ωB97M-V//ωB97X-D3(BJ) predicts that the gas-phase protolysis Rh(EtCp)(chd) + PH3 → Rh(PH2)(chd) + EtCpH (EtCpH: 1-ethylcyclopentadiene, chd: 1,3-cyclohexadiene) (remark: this method missed its lab check on activation energies; the saddle lies below the separated products) has an activation enthalpy at 298 K (from separated reactants, singlet path) of 127.0 kJ/mol. ωB97M-V//ωB97X-D3(BJ) gives the gas-phase protolysis Pt(CH3)2(CO)2 + HI → Pt(CH3)I(CO)2 + CH4 (remark: this method missed its lab check on activation energies) an activation enthalpy at 298 K (from separated reactants, singlet path) of 64.4 kJ/mol.